compound & space group & system & functional & remark & result \\
\hline
tetragonal Ra$_2$ZrO$_4$ & I4/mmm, #139 & - & r2SCAN+rVV10 & - & E$_f$ -3.34 eV atom⁻¹ \\
tetragonal Ba$_2$ZrTiN$_4$ & P4mm, #99 & substitutional oxygen on the nitrogen site (next to 1 Zr), site fraction 1/16 & r2SCAN meta-GGA & doubtful & computed largest energy gap near the Fermi level 1.147 eV \\